According to B3LYP-D4/C-PCM, the intermediate in the aqueous cleavage of the Si-O bond of Si(CH3)(OH)2-OSiH3 (a cluster model of a low-k organosilicate) by acid hydrolysis with H3O⁺ (2 further explicit waters, etchant at 1 mol/L, associative path; at this point: adduct) has a Si-O distance (bond to the leaving group) of 1.917 Å.

At the B3LYP-D4/C-PCM level, the transition state of the first step in aqueous-phase Si-O cleavage of the SiO2 model compound SiF3-OSi(OH)3 by H2O (1 further explicit water, in pure water, associative path; at this point: Si-O forms) shows a Si-O distance (bond to the leaving group) of 1.603 Å, a magnitude of the imaginary frequency of 164 cm-1, a Si-O distance (forming bond) of 2.226 Å and an angle between the forming bond and the bond to the leaving group of 84 degrees.

According to B3LYP-D4/C-PCM, the intermediate in the aqueous cleavage of the Si-O bond of Si(OSiH3)F2-OSiH3 (a cluster model of SiO2) by H3PO4 (1 further explicit water, etchant at 1 mol/L, associative path; at this point: adduct) has a Si-O distance (bond to the leaving group) of 1.660 Å.

At the B3LYP-D4/C-PCM level, the first transition state in the aqueous cleavage of the Si-O bond of Si(OH)2-O in the ring Si(OH)2O(SiH2O)3 (a cluster model of SiO2) by HO2⁻ (keeping its O-O bond) (3 further explicit waters, etchant at 1 mol/L, associative path; at this point: Si-O forms) shows a Si-O distance (bond to the leaving group) of 1.682 Å, a magnitude of the imaginary frequency of 127 cm-1, a Si-O distance (forming bond) of 2.328 Å and an angle between the forming bond and the bond to the leaving group of 177 degrees.

At the B3LYP-D4/C-PCM level, the intermediate in the aqueous cleavage of the Si-O bond of Si(C(CH3)3)(CH3)2-OSiH3 (a cluster model of a silylated oxide or low-k film) by OH⁻ (3 further explicit waters, etchant at 1 mol/L, associative path; at this point: adduct) shows a Si-O distance (bond to the leaving group) of 1.842 Å.

According to B3LYP-D4/C-PCM, the fourth transition state in the aqueous cleavage of the Si-O bond of Si(OSiH3)2F-OSiH3 (a cluster model of SiO2) by water (helped by F⁻) (3 further explicit waters, etchant at 1 mol/L, associative path; at this point: Si-O breaks) has a Si-O distance (bond to the leaving group) of 2.173 Å and a magnitude of the imaginary frequency of 92 cm-1.

At the B3LYP-D4/C-PCM level, the second intermediate in the aqueous cleavage of the Si-O bond of Si(OSi(OH)3)2(OH)-OSi(OH)3 (a cluster model of SiO2) by H3PO4 (3 further explicit waters, etchant at 1 mol/L, associative path; at this point: adduct) shows a Si-O distance (bond to the leaving group) of 2.006 Å.

According to B3LYP-D4/C-PCM, the first transition state in the aqueous cleavage of the Si-O bond of Si(C(CH3)3)(OH)2-OSiH3 (a cluster model of a low-k film or a silane's monolayer) by acid hydrolysis with H3O⁺ (3 further explicit waters, etchant at 1 mol/L, associative path; at this point: Si-O forms and 2 H transfers) has a Si-O distance (bond to the leaving group) of 1.815 Å, a magnitude of the imaginary frequency of 209 cm-1, a Si-O distance (forming bond) of 2.081 Å and an angle between the forming bond and the bond to the leaving group of 167 degrees.

At the B3LYP-D4/C-PCM level, the intermediate in the aqueous cleavage of the Si-O bond of Si(CH2CH2CF3)(CH3)2-OSiH3 (a cluster model of a silylated oxide or low-k film) by F⁻ (3 further explicit waters, etchant at 1 mol/L, associative path; at this point: adduct) shows a Si-O distance (bond to the leaving group) of 1.825 Å, a Si-F distance (new bond) of 1.950 Å and an angle between the new bond and the bond to the leaving group of 173 degrees.

At the B3LYP-D4/C-PCM level, the first transition state in the aqueous cleavage of the Si-O bond of Si(CH3)(OH)2-OH (a cluster model of a low-k organosilicate) by water (3 further explicit waters, in pure water, associative path; at this point: Si-O forms and 2 H transfers) shows a Si-O distance (bond to the leaving group) of 1.724 Å, a magnitude of the imaginary frequency of 716 cm-1, a Si-O distance (forming bond) of 1.856 Å and an angle between the forming bond and the bond to the leaving group of 88 degrees.

According to B3LYP-D4/C-PCM, the first intermediate in the aqueous cleavage of the Si-O bond of Si(CH3)(OH)2-OSiH3 (a cluster model of a low-k organosilicate) by H2O2 (keeping its O-O bond) (3 further explicit waters, etchant at 1 mol/L, associative path; at this point: adduct) has a Si-O distance (bond to the leaving group) of 1.752 Å.

At the B3LYP-D4/C-PCM level, the intermediate in the aqueous cleavage of the Si-O bond of Si(OH)3-OTi(OH)3 (a cluster model of a silicate of Ti) by acid hydrolysis with H3O⁺ (3 further explicit waters, etchant at 1 mol/L, associative path; at this point: adduct) shows a Si-O distance (bond to the leaving group) of 1.835 Å.